Calculated properties

zircon-type hafnium(IV) silicate, Br interstitial migration, path: the lowest for long-range travel along one line, charge +1 / r2SCAN meta-GGA (remark: a rival form or path lies close; not checked against measurements) / migration volume ΔVm = ∂Em/∂P: 3.5 Å^3 / strain derivative of the migration barrier for biaxial strain in the (001) plane (tensile positive): -131 meV/% / lowest (signed) strain coefficient of the migration energy among orientations, under uniaxial tension along [100]: -197 meV/% / maximum strain derivative of the migration barrier over orientations, uniaxial stress along [100] (tensile strain positive): 72 meV/%
cubic Y2O3 (space group Ia-3), Ga migration by the vacancy mechanism, path: the lowest for long-range travel, on Y's site, paired with a vacancy of Y, charge -3 / DFT (PBEsol) (remark: a rival form or path lies close; not checked against measurements) / migration volume ΔVm = ∂Em/∂P: 9.4 Å^3 / dE_m/dε for in-plane biaxial strain, (001) plane (ε > 0 in tension, min. over orientations): -157 meV/% / highest slope of migration energy vs. tensile biaxial strain in the (001) plane among hop orientations: 45 meV/% / lowest (signed) strain coefficient of the migration energy among orientations, under uniaxial tension along [110]: -80 meV/% / maximum strain derivative of the migration barrier over orientations, uniaxial stress along [110] (tensile strain positive): 116 meV/%
Ta (space group Im-3m), Ag migration by the vacancy mechanism, path: the lowest for long-range travel, on Ta's site, paired with a vacancy of Ta / RPBE (remark: the same calculation in PBEsol missed its lab check) / migration volume ΔVm = ∂Em/∂P: 1.7 Å^3 / dE_m/dε for in-plane biaxial strain, (110) plane (ε > 0 in tension, min. over orientations): -55 meV/% / highest slope of migration energy vs. tensile biaxial strain in the (110) plane among hop orientations: 15 meV/% / strain sensitivity of the diffusion (migration) barrier, ∂Em/∂ε, uniaxial stress along [100], tension positive: -5 meV/%
InP (indium monophosphide), Ti interstitial migration, path: the lowest for long-range travel, charge +4 / HSE06 hybrid DFT (remark: the same calculation in r2SCAN missed its lab check) / migration volume ΔVm = ∂Em/∂P: 3.8 Å^3 / strain derivative of the migration barrier for biaxial strain in the (001) plane (tensile positive): -15 meV/% / lowest (signed) strain coefficient of the migration energy among orientations, under uniaxial tension along [110]: -14 meV/% / maximum strain derivative of the migration barrier over orientations, uniaxial stress along [110] (tensile strain positive): -1 meV/%
rock-salt TaC (space group Fm-3m), Ni migration by the vacancy mechanism, path: the lowest for long-range travel, on Ta's site, paired with a vacancy of Ta / RPBE (remark: a rival form or path lies close; not checked against measurements) / migration volume ΔVm = ∂Em/∂P: 6.8 Å^3 / dE_m/dε for in-plane biaxial strain, (001) plane (ε > 0 in tension, min. over orientations): -294 meV/% / highest slope of migration energy vs. tensile biaxial strain in the (001) plane among hop orientations: -154 meV/% / lowest (signed) strain coefficient of the migration energy among orientations, under uniaxial tension along [100]: -145 meV/% / maximum strain derivative of the migration barrier over orientations, uniaxial stress along [100] (tensile strain positive): -26 meV/%